H-Ge(111) surface with each top Ge atom singly terminated, etch step (*Ge)GeBr3 + H2O(g) → *GeH + GeBr3(OH)(g) (H2O breaking the last Ge-Ge back bond), simulation box with 1.25 nm² in-plane area / r2SCAN+rVV10 (remark: its k-points omit Γ, so the gap may be too wide) / highest occupied level of the slab relative to the vacuum level before reaction: -5.28 eV / lowest unoccupied orbital energy of the initial slab on the absolute vacuum scale: -3.79 eV / top of the slab's occupied states relative to vacuum at the end of the step, with any evolved gas removed: -4.69 eV
(101) surface of α-cristobalite SiO2 with 4.9 Q³ silanols per nm², reaction Mg-O-H* + Ti(OMe)4 → Mg-O-Ti(OMe)3* + MeOH (next cycle's ligand exchange; following O-H* + MgCp2 → O-Mg(C5H5)* + CpH and then O-Mg(C5H5)* + H2O → O-Mg(OH)* + CpH; the grafted Mg is bonded to two O and one OH of the surface), simulation box cross-sectional area: 1.63 nm2 / r2SCAN+rVV10 (remark: the starting surface has a lower form) / top of the slab's occupied states referenced to vacuum after the step once any gaseous product has left: -6.61 eV / vacuum-aligned lowest empty level of the slab after reaction and purge of any gaseous product: -2.09 eV / net change over the step in the simulation cell's out-of-plane dipole (positive outwards, initial surface to final surface, any gas-phase product removed): 0.75 e Å
H-covered Si(111), reaction GeH3SiH3(g) + H* → SiH3* + GeH4(g) (exchange with a surface group; the molecule's Si atom gives one of its own H atoms to the leaving group, and takes the surface's) at a surface Si atom, 1.15 nm² cell / r2SCAN+rVV10 (remark: its k-points omit Γ, so the gap may be too wide) / highest occupied level of the slab relative to the vacuum level before the reaction: -5.00 eV / position of the initial slab's lowest empty electronic state relative to E_vac: -3.74 eV / top of the slab's occupied states referenced to vacuum after the step once any gaseous product has left: -5.00 eV
H/Si0.5Ge0.5(100)-(2×1) at a coverage of one H on each dimer atom, etch step (*Si)Ge(OH)3 + H2O(g) → *SiH + Ge(OH)4(g) (H2O breaking the last Ge-Si back bond; once the site has reacted with 2 H2O), Ge site with initial Ge-O bond lengths of 1.78, 1.79 and 1.80 Å and Ge-Si of 2.39 Å, cleavage of the 2.39 Å bond, 1.22 nm² surface cell / r2SCAN+rVV10 (remark: its k-points omit Γ, so the gap may be too wide; may include the relief of strain in an etched pit; one random arrangement of the alloy) / top of the slab's occupied states relative to vacuum at the end of the step, with any evolved gas removed: -5.09 eV
bare anatase TiO2(101), reaction H2O → OH* + H* (dissociative adsorption), simulation box cross-sectional area: 1.16 nm2 / r2SCAN+rVV10 / highest occupied level of the slab relative to the vacuum level before the reaction: -7.86 eV / position of the initial slab's lowest empty electronic state relative to E_vac: -4.97 eV / change in outward dipole moment per cell from the initial surface to the transition state: 0.08 e Å
amorphous Ta2O5 with 4.7 OH per nm², reaction O-H* + Hf(NEtMe)4 → O-Hf(NEtMe)3* + HNEtMe (first ligand exchange), 1.27 nm² cell / r2SCAN+rVV10 (remark: one patch of a glass that a learned potential made) / highest occupied level of the slab relative to the vacuum level before the reaction: -6.64 eV / position of the initial slab's lowest empty electronic state relative to E_vac: -2.91 eV / top of the slab's occupied states referenced to vacuum after the step once any gaseous product has left: -4.69 eV / vacuum-aligned lowest empty level of the slab after reaction and purge of any gaseous product: -3.29 eV
β-Si3N4(0001) with respective NH2 and NH surface densities of 6.0 and 6.0 nm⁻², reaction N-AlMe(NH2)* + NH3 → N-Al(NH2)2* + CH4 (co-reactant's ligand exchange; following N-H* + AlMe3 → N-AlMe2* + CH4 and then N-AlMe2* + NH3 → N-AlMe(NH2)* + CH4; the grafted Al is bonded to one N and two NH2 of the surface), simulation box cross-sectional area: 1.50 nm2 / r2SCAN+rVV10 / highest occupied level of the slab relative to the vacuum level before the reaction: -4.55 eV / position of the initial slab's lowest empty electronic state relative to E_vac: -0.84 eV / top of the slab's occupied states referenced to vacuum after the step once any gaseous product has left: -4.44 eV / vacuum-aligned lowest empty level of the slab after reaction and purge of any gaseous product: -0.80 eV
hydroxylated α-Al2O3(1-102) with 4.1 terminal and 4.1 bridging OH per nm², etch step HCl(g) → Cl (on 1 Al) + H (on 1 OH) (HCl splitting its H-Cl bond, starting over Al and O), simulation box with 1.22 nm² in-plane area / r2SCAN+rVV10 / highest occupied level of the slab relative to the vacuum level before reaction: -6.53 eV / lowest unoccupied orbital energy of the initial slab on the absolute vacuum scale: -1.34 eV / change in outward dipole moment per cell from the initial surface to the adsorbed products: -0.03 e Å
hydroxylated m-HfO2(-111) (2.3 terminal OH nm⁻², 2.3 bridging OH nm⁻²), reaction O-H* + GeCl4 → O-GeCl3* + HCl (first ligand exchange), simulation box cross-sectional area: 1.31 nm2 / r2SCAN+rVV10 (remark: other bonds change too) / top of the slab's occupied states referenced to vacuum after the step once any gaseous product has left: -6.82 eV / vacuum-aligned lowest empty level of the slab after reaction and purge of any gaseous product: -3.28 eV / net change over the step in the simulation cell's out-of-plane dipole (positive outwards, initial surface to final surface, any gas-phase product removed): 0.12 e Å
a-InGaZnO4 (6.9 OH/nm²), reaction O-H* + Sn(OMe)4 → O-Sn(OMe)3* + MeOH (first ligand exchange), simulation box cross-sectional area: 1.16 nm2 / r2SCAN+rVV10 (remark: one patch of a glass that a learned potential made) / highest occupied level of the slab relative to the vacuum level before the reaction: -5.87 eV / position of the initial slab's lowest empty electronic state relative to E_vac: -4.00 eV / change in outward dipole moment per cell from the initial surface to the transition state: -0.16 e Å
AlN(10-10), with one NH2 on each top Al and one H on each top N, reaction N-AlMeCl* + H → N-AlCl* + CH4 (ligand's removal by a hydrogen atom; following N-H* + AlMe2Cl → N-AlMeCl* + CH4; the grafted Al is bonded to one N and one NH2 of the surface), 0.93 nm² cell / r2SCAN+rVV10 / highest occupied level of the slab relative to the vacuum level before the reaction: -5.77 eV / position of the initial slab's lowest empty electronic state relative to E_vac: -1.58 eV / change in outward dipole moment per cell from the initial surface to the transition state: -0.38 e Å
clean GaAs(110) surface, etch step *AsH2 + *AsH → *As + AsH3(g) (AsH3 forming from AsH2 and a neighbouring AsH; once the site has reacted with 3 HF), simulation box with 1.35 nm² in-plane area / r2SCAN+rVV10 (remark: its k-points omit Γ, so the gap may be too wide; the product's form varies between like surfaces; the reference surface relaxed to a lower form) / top of the slab's occupied states relative to vacuum at the end of the step, with any evolved gas removed: -6.12 eV / lowest unoccupied eigenvalue of the reacted slab, referenced to the vacuum level, with no gas-phase products present: -4.38 eV
GaN(10-10) surface passivated with one fluorine atom on every top-layer gallium and one hydrogen atom on every top-layer nitrogen, etch step *GaF + *NH + HF(g) → *GaF-F + *NH-H (HF splitting its H-F bond over GaF and NH), simulation box with 0.99 nm² in-plane area / r2SCAN+rVV10 / highest occupied level of the slab relative to the vacuum level before reaction: -8.09 eV / lowest unoccupied orbital energy of the initial slab on the absolute vacuum scale: -5.20 eV / change in outward dipole moment per cell from the initial surface to the transition state: -0.08 e Å
F-terminated 4H-SiC(000-1) (one F per surface C atom), etch step (*Si)3CF + H(g) → (*Si)2CHF + *Si• (H• breaking the C-Si back bond, from the C side), simulation box with 0.98 nm² in-plane area / r2SCAN+rVV10 (remark: on the hexagonally stacked one of this polytype's two terraces) / highest occupied level of the slab relative to the vacuum level before reaction: -7.76 eV / lowest unoccupied orbital energy of the initial slab on the absolute vacuum scale: -5.63 eV / top of the slab's occupied states relative to vacuum at the end of the step, with any evolved gas removed: -6.89 eV / lowest unoccupied eigenvalue of the reacted slab, referenced to the vacuum level, with no gas-phase products present: -5.84 eV